With DFT-PBEsol, we obtain for K2CdGeSe2S2 [C2] a K2CdGeSe4–K2CdGeS4 mixing energy (I-42m endmembers as reference) of 4.863 meV atom⁻¹.

With SCAN, we obtain for K2CdGeSeS3 [Cm] (remark: doubtful: it includes the strain energy of another functional's geometry) a K2CdGeSe4–K2CdGeS4 mixing energy (I-42m endmembers as reference) of 4.237 meV atom⁻¹.